DFT results

Ba4Zn3Ga (Pmm2) by DFT (r2SCAN) → magnetic moment 0.00 Bohr magnetons per atom
Ca2NbO4 (Pbam) by hybrid DFT (HSE06) → magnetic moment 0.00 Bohr magnetons per atom